First-principles data

[r2SCAN-D4/SMD//B3LYP-D4] aqueous-phase hydrolysis of the Mo-O linkage by H₃O⁺ in the MoO₂(OH)-OMoO₂OH cluster representing MoO₃, 3 further explicit waters, etchant at 1 mol/L, hydrolysis (remark: this method missed its lab check; includes the metal's uptake of water; the metal may hold too few waters; forms with a further bridge, which can be much lower, were left out): free energy of the pre-reaction complex with respect to the isolated reactants at 25 °C = 18.6 kJ mol⁻¹, ΔG(separated reactants → TS) at 25 °C for Mo–O rupture = 54.8 kJ mol⁻¹, ΔG(separated reactants → product complex) at 25 °C = 47.2 kJ mol⁻¹
[r2SCAN on r2SCAN+rVV10 geometries] fluorine-terminated m-HfO₂(001) with a bridging F density of 7.6 nm⁻², reacted hexafluoroacetylacetone (enol) (split into C5HF6O2 (on Hf) and H (on O)), coverage 0.95 per nm² (remark: one of several forms of this termination; the surface is metastable, as it has a lower form; other products may be lower): ΔE_vac (adsorbate-covered minus adsorbate-free surface) = -0.48 eV
[rev-vdW-DF2] a 2-atom Ni cluster on bare Ge(100), with buckled dimers (p(2×2)), lowest form found, including any reaction with the surface (remark: the same calculation in r2SCAN+rVV10 missed its lab check; an atom lies within the surface; the lowest form lies wholly beneath the top layer; it reacts with the surface, and a lower structure may well be missing): Eb/n relative to isolated adatoms (positive = attractive) = -0.30 eV
[LAK on r2SCAN geometries] GaSb (F-43m) with Si on 6.25% of the Sb sites (1.1×10²¹ cm⁻³), periodic array of neutral dopants, at the undoped r2SCAN+rVV10 lattice, no spin-orbit coupling (remark: not checked against measurements): p/NA = 1